Calculated properties

* the gas-phase insertion SiH2I2 + SiF2 → SiHF2SiHI2: transition-state theory with Eckart tunneling on ωB97M-V//ωB97X-D3(BJ) (remark: this method missed its lab check on rates; may be far slower at low pressure) log10(k∞/k_coll) at 100 °C -21.6, log10(k∞/k_coll) at 200 °C -18.1, log10(k∞/k_coll) at 300 °C -15.8, log10(k∞/k_coll) at 400 °C -14.2
* 4H-CSi, nearest-neighbor Sc(Si)–F(i) pair, 4H polytype, charge -1, spin 1/2, on the quasi-cubic site of Si, about C1 symmetry, nucleus: F with 3 Si at 1.88 to 2.14 Å and 1 Sc at 2.11 Å, part of the defect, 2.21 Å from the atom with the most spin: HSE06 (remark: this charge is never the stable one; in a test radical the isotropic part was over 25% off the all-electron value) isotropic part of the fluorine-19 hyperfine coupling 45.0 MHz, anisotropic hf coupling A_aniso of ¹⁹F (A∥ = A_iso + 2A_aniso) 39.1 MHz
* zinc blende AlN co-doped with 12.5% Li and 25% Hf on the cation sites, unstressed, disorder represented by a single Al30Hf12Li6N48 quasirandom cell: r2SCAN (remark: the same calculation in HSE06 missed its lab check) computed bandgap energy (counting any defect levels) 1.08 eV
* rhombohedral Bi2Se3 (R-3m, rhombohedral), Pd(i) defect: r²SCAN+rVV10 (remark: the spin is unsure; a lower state may be missing) no. of unpaired electrons for defect charge +1 1, no. of unpaired electrons for defect charge 0 0.0, local magnetic moment on the Pd atom in charge state +1, within its PAW sphere 0.45 Bohr magnetons
* sapphire (Al2O3), nearest-neighbor Ca(Al)–Zr(Al) pair, charge +1, spin 1/2, about C1 symmetry, nucleus: O with 4 Al at 1.87 to 2.19 Å and 1 O at 2.12 Å, with the most spin: r²SCAN on HSE06 geometries nuclear quadrupole coupling constant of ¹⁷O -7.25 MHz, ∫(ρ↑ − ρ↓) dV over the atom's Voronoi cell 0.446 electrons
* cleavage of hydrogen from surface-bound SiH3CH3, with SiH2CH3 and H both staying adsorbed, on Mo5Si3(110) terminated by silicon: optB88-vdW//rev-vdW-DF2 (remark: not checked against measurements) reaction energy with each species adsorbed separately -0.73 eV
* Sn on Ga's site near the interface of amorphous HfO2 on amorphous InGaZnO4, 2.9 Å into the amorphous InGaZnO4 from interface 1, at a site bonded to 4 O, Fermi level at the VBM of amorphous InGaZnO4, against grey Sn and α-Ga: HISS (remark: one site in one model; a hybrid's energy for a metal is a doubtful reference; not checked against measurements) E_f (q = +1) -2.25 eV
* additional N atom in a-Ti35Si22N43, average over simulation cells: r²SCAN on a learned potential's geometries (remark: exchange with the host's own atoms wasn't searched, and may be easier; a learned potential made the glass) average site-to-site jump length along the minimum-barrier percolating pathway 1.2 Å
* diamond-cubic Ge, nearest-neighbor S(Ge)–Si(Ge) pair, at the measured lattice, charge +1, spin 1/2, about Cs symmetry, nucleus: Si with 1 S at 2.26 Å and 3 Ge at 2.39 to 2.43 Å, part of the defect, 4.2 Å from the atom with the most spin: r²SCAN on HSE06 geometries ∫(ρ↑ − ρ↓) dV over the atom's Voronoi cell 0.015 electrons
* amorphous 3:2:1 indium-gallium-zinc oxide, O atom (bonded to 2 In and 1 Ga; 3.98 Å from the defect) at interstitial H (charge +1; as a hydroxyl; nearest metals Zn at 2.3 Å, Ga at 2.4 Å, In at 2.6 Å, Ga at 3.0 Å and In at 3.0 Å): HSE06 on r²SCAN geometries (remark: such values missed their lab check; a learned potential made the glass) NQCC C_Q for ¹⁷O 5.62 MHz
* gaseous SiClBr, name: bromochlorosilylene: G0W0@ωB97X-D3(BJ)//ωB97X-D3(BJ) BE of occupied level 1 (levels counted from the highest, degeneracies grouped) 9.9 eV, BE of occupied level 2 (levels counted from the highest, degeneracies grouped) 11.1 eV, BE of occupied level 3 (levels counted from the highest, degeneracies grouped) 11.4 eV, BE of occupied level 4 (levels counted from the highest, degeneracies grouped) 12.9 eV, BE of occupied level 5 (levels counted from the highest, degeneracies grouped) 13.7 eV, BE of occupied level 6 (levels counted from the highest, degeneracies grouped) 16.8 eV
* amorphous SiO2 with 4.1 OH per nm², reaction O-H* + O-Zr(NEt2)3* → (O)2Zr(NEt2)2* + HNEt2 (later ligand exchange; following O-H* + Zr(NEt2)4 → O-Zr(NEt2)3* + HNEt2; the grafted Zr is bonded to one O of the surface), 1.45 nm² cell: r²SCAN+rVV10 (remark: one patch of a glass that a learned potential made) ΔZPE of the activation barrier -0.10 eV
* hydrogen atom adsorbed on Al/Co-terminated CoAl (110) at an AlCl precoverage of 6.6 per nm², surface cell area 0.91 nm²: RPBE//rev-vdW-DF2 (remark: the same calculation in rev-vdW-DF2 missed its lab check on clean surfaces) formation energy with H2(g) as the reference state -0.47 eV, change in adsorbate binding energy from the clean surface (positive = weakened, negative = strengthened) 0.13 eV
* bare (0001)-oriented Ru, band of the symmetric N-C stretch of CH3 bonded to N (5 modes per cell) at the reacting site after the step Ta(NMe2)5 → Ta(NMe2)4* + NMe2*, cell area 1.0 nm²: r²SCAN+rVV10 (remark: the product may have lower forms) mean bond distance of the stretching bonds 1.459 Å, Cartesian force constant of the bonded pair projected onto the bond axis 18.5 eV/Å²
* amorphous oxide of In and Zn in the atomic ratio 1:5, O atom (bonded to 4 Zn at 1.92 to 2.11 Å) (the higher in coupling of 2 such), quenched sample no. 6, free of defects: r2SCAN (remark: such values missed their lab check; a learned potential made the glass; the sign means little, as η is near 1) NQCC C_Q for ¹⁷O 2.39 MHz, η (EFG) 0.95
* amorphous oxide of In and Zn in the atomic ratio 5:1, O atom (bonded to 3 In and 1 Zn; to 3 In without the defect; 2.93 Å from the defect) at interstitial H (charge -1; as a hydroxyl; nearest metals In at 2.6 Å, In at 2.6 Å, In at 2.7 Å, Zn at 2.9 Å and In at 2.9 Å): r2SCAN (remark: not checked against measurements; a learned potential made the glass; it may ionize in a larger cell; metals trap two of the electrons, and in HSE06 such forms are almost never as stable as charge +1; includes a lasting rearrangement of the glass; without the cell's charged background, about 0.2 eV higher per unit of positive charge; with the core hole its sign may differ) initial-state contribution to the O 1s binding energy shift from the average over O atoms in the defect-free film 0.46 eV, initial-state O 1s core-level binding energy shift relative to the same atom in the defect-free structure 0.56 eV